DFT results

r2SCAN predicts that Cs2TlGaF6 (cesium thallium gallium fluoride) (Fm-3m, cubic) has an ε∞ of 2.56, a wavenumber of the lowest optical phonon at the Γ point of 48 cm⁻¹ and a max. Gamma-point phonon frequency (incl. LO/TO splitting) of 525 cm⁻¹.
r²SCAN+rVV10 gives KAlBr4 (I41/a) a formation energy of -1.55 eV/atom.
r2SCAN predicts that Li4SrN2 (lithium strontium nitride) (I41/amd, tetragonal) has a formation energy of -0.53 eV/atom.
r²SCAN+rVV10 gives AlSb (aluminum antimonide) a maximum eigenvalue of the hole effective-mass tensor of 0.38 mₑ, an energy separation to the next band at the valence band maximum of 0.00 eV, a minimum CB to CB+1 separation ΔE_min around the CBM of 0.24 eV, a minimum energy spacing between the highest and second-highest valence bands near the band edge of 0.00 eV, a splitting between the spin-up and spin-down conduction band minima of 0.00 eV and an energy separation between the VBM and the opposite-spin valence band edge of 0.00 eV. In experiments on it, the hole mass is 0.4 m_e (zincblende, 300 K).
r²SCAN+rVV10 predicts that Mo2SeTe3 (P3m1, trigonal) has a density of 7.44 g/cm^3, a decomposition energy (negative if stable) of 21 meV atom⁻¹ and a cohesion energy of 4.10 eV/atom.
r²SCAN+rVV10 gives NiP8 (nickel phosphide) (Cm, monoclinic) a formation energy of -0.10 eV/atom.
scattering in proportion to the density of states in r²SCAN with spin-orbit coupling gives KSe (potassium selenide) (P63/mmc, hexagonal) (temperature: 600, doping: 21) a Seebeck coefficient α with DOS-proportional scattering at an n-type doping level of 10²¹ cm⁻³ and 600 K of -13 uV/K and a Seebeck coefficient at 600 K and a hole concentration of 10²¹ cm⁻³ with a scattering rate proportional to the density of states of 13 uV/K.
an independent-particle absorption spectrum (r²SCAN+rVV10, shifted to HSE06's gap) predicts that Rb2Te2 (rubidium telluride) (P-62m, hexagonal) (gap: HSE06, wavelength: 500, thickness: 500) has a computed absorption onset relative to the band gap of 1.95 eV, a difference in optical absorption threshold between polarizations of 0.50 eV, an absorption coefficient at 500 nm of 0.23 per μm, a theoretical maximum solar cell efficiency for a film 500 nm thick of 4.4 %, a refractive index at 500 nm of 2.38 and a birefringence value (Δn) at λ = 500 nm of 1.116.
r²SCAN+rVV10 gives Li3LaSb2 (lithium lanthanum antimonide) (P-3m1, trigonal) a computed Kane energy EP of the lowest direct interband transition of 1.80 eV.
r2SCAN predicts that intermetallic Hf2Cd (I4/mmm, tetragonal) has a ρph(300 K) along the best-conducting direction (r2SCAN) of 34.99 uOhm cm, a ρ_max/ρ_min over crystal directions in r2SCAN of 1.77, a phonon-limited resistivity at 77 K from the Ziman formula (r2SCAN) of 8.23 uOhm cm, a r2SCAN phonon-limited TCR at 300 K of 0.346 % per K, a Drude relaxation time at 300 K (r2SCAN) of 7.1 fs and an unscreened plasma frequency ωp from the r²SCAN functional of 4.10 eV.
r2SCAN predicts that intermetallic TmAu2 (I4/mmm, tetragonal) has a formation energy of -0.96 eV/atom.
strained cells' stresses (r²SCAN+rVV10) predicts that Mg2P2Se6 (P-31m, trigonal) (temperature: 300, carriers: holes, doping: 19) has a longitudinal modulus used as AMSET input of 48 GPa.
r²SCAN+rVV10 gives I2Li4O6Te2 (P21/c, monoclinic) a mean atomic volume of 18.9 Å³ per atom.
r²SCAN+D4, averaged at 300 K predicts that chalcostibite CuS2Sb has a mean hole effective mass mh* of 2.36 mₑ.
r2SCAN gives Hg3TaF6 (P-31m) a photon-energy span of the optically clear window above the lowest-lying plasmon mode of 2.94 eV, a hyperbolic window width ΔE of 3.32 eV, a C*ab of 4, a CIE L* of 85, a CIE a* of -1 and a CIE b* of 4.
r2SCAN predicts that Li5NiN2 (lithium nickel nitride) (P2/m, monoclinic) has a maximum magnetic moment on an individual atom of 0.73 Bohr magnetons, a magnetization of 0.00 T, a magnitude of the spin polarisation P at the Fermi energy of 0.0 % and a magnetic energy difference ΔE = E_other − EFM (lowest-energy other order) of -14 meV per magnetic atom.